Calculations on CaSn$_{4}$Te$_{5}$ (I4/mmm) with r2SCAN+rVV10 yield a ratio of bulk to shear moduli (K/G) of 1.60, a v$_{l}$ of 3.72 km/s, a shear sound velocity of 2.17 km/s, an average sound velocity of 2.41 km/s, a Debye temperature of 226 K and a κ$_{L}$,min of 0.45 W/(m·K). With r2SCAN+U, we obtain for LiSr$_{2}$PuO$_{6}$ (P2$_{1}$/c) a ⟨V$_{Bader}$⟩(Li) of 3.2 Å^3, a ⟨V$_{Bader}$⟩(Sr) of 16.5 Å^3, a ⟨V$_{Bader}$⟩(Pu) of 12.6 Å^3 and a ⟨V$_{Bader}$⟩(O) of 14.4 Å^3. With r2SCAN, we obtain for Y$_{8}$CoGa$_{3}$ (P6$_{3}$mc) a V/N of 25 Å3/atom. With r2SCAN, we obtain for TaZnAl (Amm2) a shear modulus of 118 GPa, a Young's modulus of 287 GPa, a ν of 0.22, a density ρ of 10.1 g/cm³, a hydrostatic bulk modulus of 168 GPa and a universal elastic anisotropy index of 0.03. With r2SCAN+U+rVV10, we obtain for Na$_{4}$FeCl$_{6}$F (F$\bar{4}$3m) a V/N of 28 Å3/atom. Calculations on K$_{3}$Np$_{2}$PuTe$_{6}$ (C2/m) with r2SCAN+rVV10 yield a distance to the convex hull of 0.0 meV/atom, a cohesive energy per atom of 4.06 eV atom⁻¹, a density ρ of 6.04 g/cm³ and an E$_{form}$ (SOC) of -1.398 eV atom⁻¹. With r2SCAN, we obtain for BaRh$_{2}$B$_{2}$ (I4/mmm) an elastic constant C$_{11}$ of 238 GPa, an elastic constant C$_{12}$ of 96.4 GPa, an elastic constant C$_{13}$ of 38.3 GPa, an elastic constant C$_{33}$ of 127 GPa, an elastic constant C$_{44}$ of 26.6 GPa and an elastic constant C$_{66}$ of 126 GPa. Calculations on Mn$_{2}$Ru$_{5}$ (C2/c) with r2SCAN yield an E$_{f}$ of 0.0 eV atom⁻¹. With r2SCAN+U, we obtain for La2CuTiO6 (P21/c) a V/N of 12 Å3/atom. With r2SCAN+rVV10, we obtain for SrAg$_{2}$AlSe$_{4}$ (I222) an elastic constant C$_{44}$ of 16.8 GPa, an elastic constant C$_{55}$ of 15.7 GPa and an elastic constant C$_{66}$ of 20.1 GPa. With r2SCAN+U, we obtain for KWF$_{5}$ (C2/c) a T$_{MF}$ of 36 K, a Weiss temperature of -35 K, a magnon bandwidth W of 9.4 meV, a spin-wave velocity along the fastest direction of 5.7 km/s and a slowest magnon speed of 0.19 km/s. Calculations on TaNbMoCr (F$\bar{4}$3m) with r2SCAN yield a ⟨q$_{Bader}$⟩(Ta) of 0.35 e, a ⟨q$_{Bader}$⟩(Nb) of 0.56 e, a ⟨q$_{Bader}$⟩(Mo) of -0.78 e and a ⟨q$_{Bader}$⟩(Cr) of -0.13 e. With r2SCAN, we obtain for Sr$_{3}$BiO$_{3}$Cl$_{3}$ (Pnma) a distance to the convex hull of 0.0 meV/atom, a cohesive energy per atom of 4.64 eV atom⁻¹, a density ρ of 4.64 g/cm³ and an E$_{form}$ (SOC) of -2.592 eV atom⁻¹. Calculations on LaRh$_{6}$P$_{4}$ (P$\bar{6}$m2) with r2SCAN yield a plasma frequency of 2.75 eV, a Fermi velocity v$_{F}$ (rms) of 3.03 ×10⁵ m/s, an electrical resistivity times electron MFP of 21.6 ×10⁻¹⁶ Ω m², a lowest Drude plasma frequency of 2.50 eV, a max. plasma freq. of 3.19 eV and a resistivity × MFP along the best axis of 16.7 ×10⁻¹⁶ Ω m². Calculations on CaB2O4 (P63) with r2SCAN shifted to the HSE06 gap yield an E$_{onset}$ (direct absorption, α = 1/μm) of 8.04 eV, a calculated absorption onset relative to the band gap of 0.20 eV, an E$_{onset}$ (direct absorption, α = 10/μm) of 8.57 eV, a direct optical absorption coefficient α at λ = 589 nm of 0.00 per μm and a theoretical maximum power conversion efficiency of a 0.5 μm thick solar cell from direct absorption of 0.0 %. Calculations on VCuSi$_{2}$ (P4/nmm) with r2SCAN yield an imaginary part of the interband dielectric function at 3 eV of 17 and an imaginary part of the interband dielectric function at 5 eV of 17.